Computed values

Crystal, Symmetry, Case, Theory, Remark, Result
methylated amorphous SiO2 with 2.8 Si-CH3/nm² and 1.4 OH/nm² (model of SiOCH), -, "TiI4 adsorbed, 1.45 nm² of surface per supercell", r2SCAN+rVV10, one patch of a glass that a learned potential made; the slab may have a lower form, "change in the cell's dipole moment on adsorption (positive if its positive end points outward) -0.01 e Å; zero-point correction to the adsorption energy 0.01 eV; harmonic entropy of adsorption (250 °C, 1 bar) -182 J/(mol K)"
polar orthorhombic (Pca21) Hf0.5Zr0.5O2 with Y on 6.25% of the cation sites and compensating vacancies on 1.56% of the O sites, -, "(111) film at +2% biaxial strain, one quasi-random Hf15Zr15Y2O63 cell", r2SCAN+rVV10, -, effective coordination number of O 3.3; mean bond length of O 2.150 Å
NiAl (CsCl structure) Σ3 (112)[1-10] STGB containing interstitial O, -, 4.98 solutes per nm² of boundary, LAK + Landauer transport, the same calculation in r2SCAN missed its lab check on pure metals' clean boundaries, specific resistance added to the clean boundary's 0.625 fΩ m²; specific resistance 0.930 fΩ m²; mean electron reflection probability 49.3 %; Landauer conductance per area 0.5296 ×10¹⁵ S/m²
TiSi, Pnma, W on Si's site, RPBE + defect scattering theory, "not checked against measurements; only the initial slope, as a whole at.% may add far less", residual resistivity in the dilute limit (averaged over directions) 74.5 μΩ cm per at.%
free-standing rock-salt (Fm-3m) AlN(110) slab with 16 cation layers, -, adsorbate-free, r2SCAN+rVV10, not checked against measurements, surface stress along the cell's 2.85 Å edge (positive if tensile) -8.59 N/m; surface stress perpendicular to the cell's 2.85 Å edge (positive if tensile) 11.09 N/m; magnitude of the shear surface stress along the cell's 2.85 Å edge 0.01 N/m
am-Ga2O3, -, "O atom (bonded to 3 Ga at 1.87 to 2.02 Å), non-defective cell, melt-quench realization 1", HSE06 on r2SCAN geometries, such values missed their lab check; a learned potential made the glass, quadrupole coupling C_Q of ¹⁷O 4.44 MHz
"cleavage of the Si–C bond in Si(OH)2F-CH3, a molecular model of low-k organosilicate glass, by aqueous HF", -, "3 additional explicit H₂O, etchant at 1 mol L⁻¹, associative reaction path", ωB97M-V/C-PCM//B3LYP-D4, this method missed its lab check, "Gibbs energy of the reactant complex relative to the separated reactants (25 °C) 22.9 kJ/mol; Gibbs energy of the first transition state relative to the separated reactants (Si-F forms and H transfer, 25 °C) 57.8 kJ/mol; Gibbs energy of the intermediate relative to the separated reactants (adduct, 25 °C) 48.6 kJ/mol; Gibbs energy of the second transition state relative to the separated reactants (Si-C breaks and 2 H transfers, 25 °C) 158.7 kJ/mol; Gibbs energy of the product complex relative to the separated reactants (25 °C) -90.5 kJ/mol"
an isolated pair of neutral He and Ne atoms, -, "lowest electronic state found, head-on collision, by centre-of-mass energy", scalar-relativistic Hartree-Fock, the same calculation in r2SCAN missed its lab check on noble gases' repulsion below 80 eV, distance of closest approach (at 1000 eV) 0.139 Å; distance of closest approach (at 3000 eV) 0.0653 Å
clean (0001) surface of cobalt, -, "C atom (bonded to 2 H, C and S) of intact adsorbed EtSH, at a coverage of 1.19/nm²", r2SCAN ΔSCF on r2SCAN+rVV10 geometries, "its lab check passed, but had no case like this; at best metastable, as a reacted form is lower", "core-level C 1s binding energy (from the Fermi level, calibrated to one measured line) 285.15 eV"
production of NCO⁻ plus AsCl2 by dissociative attachment of a free electron to vapor-phase AsCl2(NCO), -, -, ωB97M-V//ωB97X-D3(BJ), not checked against measurements, thermochemical threshold energy at 0 K -0.26 eV
uncovered MgO (100) crystal face, -, "etch step *MgF + HF(g) → *MgF-F + H (on 1 O) (HF splitting its H-F bond; once the site has reacted with 1 HF), simulation box with 1.41 nm² in-plane area", rev-vdW-DF2//r2SCAN+rVV10, not checked against measurements; a lower path may exist; the saddle may be that of another motion, activation barrier (from the adsorbed state) 0.53 eV; transition-state energy (relative to the separated reactants) -0.64 eV
free-standing (100) film of 4 cation layers cut from body-centred tetragonal (P42/mnm) GaN, -, "indexing cell: 5.5 × 5.5 × 3.2 Å, adsorbates: none", one-shot HSE06 on r2SCAN+rVV10 orbitals and geometries, not checked against measurements, surface energy (mean of both faces) 1.2 J/m2; energy relative to the bulk wurtzite (P63mc) phase 429.4 meV per cation; energy of the crystal that it was cut from relative to the bulk wurtzite (P63mc) phase 104.0 meV per cation
Ni in place of one Si atom 3.5 Å below the Ni-terminated δ-Ni2Si(100) surface, -, axes b < a < c, r2SCAN+rVV10 on rescaled rev-vdW-DF2 geometries, the same calculation in rev-vdW-DF2 missed its lab check on pure metals; the clean slab may be magnetic, "substitution energy (Ni taken from ferromagnetic solid Ni, Si returned to solid Si) 1.98 eV"
polar orthorhombic (Pca21) Hf0.5Zr0.5O2 with Mg on 3.12% of the cation sites and compensating vacancies on 1.56% of the O sites, -, "(111) film with εxx = εyy = 0% in the film plane, one Zr16Hf15MgO63 SQS supercell, homogeneous reversal, former spacer layers carrying the polarization afterwards and former polar layers acting as spacers", r2SCAN+rVV10, -, volume per cation site (at the transition state) 33.57 Å³; calculated band gap (at the transition state) 4.4 eV
a-InGaZnO (In:Ga:Zn = 1:3:2), -, "Ga atom (bonded to 4 O at 1.84 to 1.95 Å), non-defective cell, melt-quench realization 3", HSE06 on r2SCAN geometries, such values missed their lab check; a learned potential made the glass, quadrupole coupling C_Q of ⁷¹Ga 19.3 MHz
decomposition of surface-bound CH3C(C)CH2 to surface-bound CH3C(C)CH and hydrogen adatom on Ru(10-15), -, -, harmonic transition-state theory on rev-vdW-DF2, this method missed its lab check on barriers, "log10 of the forward rate constant in s⁻¹ (200 °C) 10.9; log10 of the forward rate constant in s⁻¹ (300 °C) 11.3; log10 of the forward rate constant in s⁻¹ (400 °C) 11.7; log10 of the backward rate constant in s⁻¹ (300 °C, per site at unit coverages) 7.3"